HSE06 predicts that MgYNi4 (space group F-43m) has a density of states within about 0.2 eV of the Fermi level of 0.451 states/eV per atom.
LDA predicts that TiHf (space group Pmma) has a density of states within about 0.2 eV of the Fermi level of 1.130 states/eV per atom and a mean Fermi velocity of 2.590 10⁵ m/s.
WC gives NiBi2 (space group No. 12) (at 0.5 GPa) a density of states within about 0.2 eV of the Fermi level of 0.456 states/eV per atom.
r²SCAN+SOC gives SrMgIrGa (space group R3m) (on the lattice of SrMgNiGa) a density of states within about 0.2 eV of the Fermi level of 0.519 states/eV per atom.
HSE06 predicts that Ti6AgSb2 (space group P-62m) has a density of states within about 0.2 eV of the Fermi level of 0.593 states/eV per atom.
TM predicts that ZrTaSnS6 (space group No. 156) (at 3 GPa) has a density of states within about 0.2 eV of the Fermi level of 0.280 states/eV per atom.
optB88-vdW gives TiVMoCo (space group F-43m) a density of states within about 0.2 eV of the Fermi level of 0.728 states/eV per atom and a mean Fermi velocity of 2.397 10⁵ m/s.
OFR2 predicts that YRhC2 (space group Amm2) (-1% uniaxial strain along [010]) has a density of states within about 0.2 eV of the Fermi level of 0.200 states/eV per atom, an energy relative to the unstrained cell of 0.923 meV/atom and a uniaxial stress, positive in tension of -2.138 GPa.
HSE06 gives Os3As2 (space group No. 164) a density of states within about 0.2 eV of the Fermi level of 0.463 states/eV per atom.
r2SCAN predicts that Pd7In (space group No. 139) (+1% uniaxial strain along [100]) has a density of states within about 0.2 eV of the Fermi level of 1.167 states/eV per atom, an energy relative to the unstrained cell of 0.303 meV/atom and a uniaxial stress, positive in tension of 0.574 GPa.
r2SCAN gives MnAu5 (space group No. 189) (+4.5% shear strain between [0001] and [1-100]) a density of states within about 0.2 eV of the Fermi level of 0.333 states/eV per atom, a spin polarisation near the Fermi level of -19.18 %, a largest spin moment on one atom of 4.427 μB, an energy relative to the unstrained cell of 2.742 meV/atom and a shear stress of 1.160 GPa.
MS0 predicts that Sc2TiN2 (space group No. 166) has a density of states within about 0.2 eV of the Fermi level of 0.390 states/eV per atom.